alpha-germanium, substitutional Rh atom, total magnetic moment 0 μB for q = +1 and 1 μB for q = 0 / DD-r2SCAN + one-dimensional multiphonon theory with HSE06 coupling (remark: the carrier changes its orbital on the way; from an extrapolated curve; other routes probably dominate; such values missed their lab check badly, and real capture can be far faster) / σn(T = 300 K) for direct multiphonon capture of an electron at a defect of charge +1 5.6e-19 cm²
zinc-blende SiGe, Pt incorporated on the Si sublattice, chemically ordered alloy, total spin moment of 2 μ_B in the 0 charge state and 1 μ_B in the -1 charge state / HISS + one-dimensional multiphonon theory with HSE06 coupling (remark: the same atoms are lower as another defect; the spin is unsure; a lower electronic state was found; from an extrapolated curve; other routes probably dominate; such values missed their lab check badly, and real capture can be far faster) / hole capture cross-section σp at 300 K via direct multiphonon emission, defect charge q = -1 before capture 4.6e-22 cm²
IGZO (InGaZnO4) (No. 10), defect pair of an In vacancy and an O vacancy, in the cation-ordered cell, at the In site with 6 O nearest neighbours (average bond 2.19 Å) and the O site with 3 In and 1 Zn nearest neighbours (average bond 2.12 Å), spin moment 2 μB for charge +1 and 1 μB for charge 0 / HISS + one-dimensional multiphonon theory with HSE06 coupling (remark: one charge is never the lowest (negative U); from an extrapolated curve; other routes probably dominate; such values missed their lab check badly, and real capture can be far faster) / σn(T = 300 K) for direct multiphonon capture of an electron at a defect of charge +1 1.1e-19 cm²
monoclinic gallium oxide, Ni incorporated on the Ga sublattice, 6-coordinate Ga site, mean Ga–O bond length 2.00 Å, spin-only moments 0 μB (charge +1) and 1 μB (charge 0) / r2SCAN + one-dimensional multiphonon theory with HSE06 coupling (remark: the host also self-traps holes; such values missed their lab check badly, and real capture can be far faster) / hole capture cross-section σp at 300 K via direct multiphonon emission, defect charge q = 0 before capture 1e-15 cm²
4H-silicon carbide, Ti at an interstitial site, total magnetic moment 0 μB for q = +4 and 1 μB for q = +3 / r2SCAN + one-dimensional multiphonon theory with HSE06 coupling (remark: an unsure charge correction; one charge would lose its carrier to a band; the repulsion is overstated; depends on where the coupling is taken; such values missed their lab check badly, and real capture can be far faster) / hole capture cross-section σp at 300 K via direct multiphonon emission, defect charge q = +3 before capture 2.1e-24 cm²
hexagonal gallium nitride, W at an interstitial site, net magnetization 0 μB (q = +4), 1 μB (q = +3), metastable geometry for q = +3 / DD-r2SCAN + one-dimensional multiphonon theory with HSE06 coupling (remark: the carrier changes its orbital on the way; from an extrapolated curve; other routes probably dominate; such values missed their lab check badly, and real capture can be far faster) / σn(T = 300 K) for direct multiphonon capture of an electron at a defect of charge +4 5.8e-17 cm²
ZB gallium arsenide, defect pair of Si incorporated on the Ga sublattice and an As vacancy, total magnetic moment 1 μB for q = +1 and 0 μB for q = 0 / HSE06 + one-dimensional multiphonon theory (remark: one charge is never the lowest (negative U); from an extrapolated curve; near or past the s-wave limit, so it only shows fast capture; such values missed their lab check badly, and real capture can be far faster) / hole capture cross-section σp at 300 K via direct multiphonon emission, defect charge q = 0 before capture 7.5e-14 cm² / hole capture cross-section σp at 150 K via direct multiphonon emission, defect charge q = 0 before capture 1.3e-13 cm² / hole capture cross-section σp at 450 K via direct multiphonon emission, defect charge q = 0 before capture 5.3e-14 cm² / direct multiphonon rate coefficient for hole capture at T = 300 K into the defect with initial charge q = 0 1.1e-06 cm³/s / Ea(σp) near 300 K, q = 0 before capture -0.02 eV
monoclinic hafnium oxide, Br incorporated on the O sublattice, 3-coordinate O site, mean O–Hf bond length 2.08 Å, spin-only moments 0 μB (charge +3) and 1 μB (charge +2) / HISS + one-dimensional multiphonon theory with HSE06 coupling (remark: it has rearranged away from the named sites; a lower electronic state was found; one charge is never the lowest (negative U); from an extrapolated curve; other routes probably dominate; such values missed their lab check badly, and real capture can be far faster) / σn(T = 300 K) for direct multiphonon capture of an electron at a defect of charge +3 5.9e-16 cm²
quartz (silica) (No. 154), Ag at an interstitial site, net magnetization 1 μB (q = 0), 0 μB (q = -1), metastable geometry for q = 0 / r2SCAN + one-dimensional multiphonon theory with HSE06 coupling (remark: one charge is never the lowest (negative U); from an extrapolated curve; other routes probably dominate; such values missed their lab check badly, and real capture can be far faster) / hole capture cross-section σp at 300 K via direct multiphonon emission, defect charge q = -1 before capture 1.1e-21 cm²
beta-Si3N4 (P63/m), As on Si's site, net spin 1 μB at charge 0 and 0 μB at charge -1, in a metastable form at charge -1 / r2SCAN + one-dimensional multiphonon theory with HSE06 coupling (remark: one charge is never the lowest (negative U); one vibration describes it poorly; depends on where the coupling is taken; such values missed their lab check badly, and real capture can be far faster) / σn(T = 300 K) for direct multiphonon capture of an electron at a defect of charge 0 5.4e-16 cm²
diamond cubic silicon, defect pair of a substitutional Zn atom and Li at an interstitial site, total magnetic moment 1 μB for q = 0 and 0 μB for q = -1 / HSE06 + one-dimensional multiphonon theory (remark: the carrier changes its orbital on the way; from an extrapolated curve; other routes probably dominate; such values missed their lab check badly, and real capture can be far faster) / σn(T = 300 K) for direct multiphonon capture of an electron at a defect of charge 0 1.2e-24 cm² / σn(T = 450 K) for direct multiphonon capture of an electron at a defect of charge 0 1.3e-22 cm² / electron capture coefficient Cn at 300 K by direct multiphonon capture, initial charge state 0 2.5e-17 cm³/s
bixbyite indium oxide (No. 206), Mo incorporated on the In sublattice, 6-coordinate In site, mean In–O bond length 2.19 Å, spin-only moments 0 μB (charge +3) and 1 μB (charge +2) / r2SCAN + one-dimensional multiphonon theory with HSE06 coupling (remark: from an extrapolated curve; other routes probably dominate; such values missed their lab check badly, and real capture can be far faster) / σn(T = 300 K) for direct multiphonon capture of an electron at a defect of charge +3 2.7e-15 cm²
monoclinic zirconia, In incorporated on the Zr sublattice, total magnetic moment 1 μB for q = 0 and 0 μB for q = -1 / HSE06 + one-dimensional multiphonon theory (remark: the same atoms are lower as another defect; the host also self-traps holes; from an extrapolated curve; near or past the s-wave limit, so it only shows fast capture; such values missed their lab check badly, and real capture can be far faster) / hole capture cross-section σp at 300 K via direct multiphonon emission, defect charge q = -1 before capture 9.5e-14 cm² / hole capture cross-section σp at 150 K via direct multiphonon emission, defect charge q = -1 before capture 1.1e-13 cm² / hole capture cross-section σp at 450 K via direct multiphonon emission, defect charge q = -1 before capture 9e-14 cm² / direct multiphonon rate coefficient for hole capture at T = 300 K into the defect with initial charge q = -1 6.1e-07 cm³/s / Ea(σp) near 300 K, q = -1 before capture 0.00 eV
magnesium oxide (MgO) (No. 225), P incorporated on the O sublattice, total magnetic moment 1 μB for q = +2 and 2 μB for q = +1 / r2SCAN + one-dimensional multiphonon theory with HSE06 coupling (remark: one charge is never the lowest (negative U); a lower electronic state was found; one vibration describes it poorly; other routes probably dominate; such values missed their lab check badly, and real capture can be far faster) / σn(T = 300 K) for direct multiphonon capture of an electron at a defect of charge +2 9.6e-18 cm²
diamond (carbon), substitutional Ni atom, total magnetic moment 0 μB for q = +2 and 1 μB for q = +1 / DD-r2SCAN + one-dimensional multiphonon theory with HSE06 coupling (remark: such values missed their lab check badly, and real capture can be far faster) / hole capture cross-section σp at 300 K via direct multiphonon emission, defect charge q = +1 before capture 4.2e-18 cm²
2H-aluminum nitride, Sn incorporated on the Al sublattice, total magnetic moment 1 μB for q = 0 and 0 μB for q = -1 / DD-r2SCAN + one-dimensional multiphonon theory with HSE06 coupling (remark: one charge is never the lowest (negative U); one vibration describes it poorly; near or past the s-wave limit, so it only shows fast capture; such values missed their lab check badly, and real capture can be far faster) / σn(T = 300 K) for direct multiphonon capture of an electron at a defect of charge 0 1.1e-13 cm²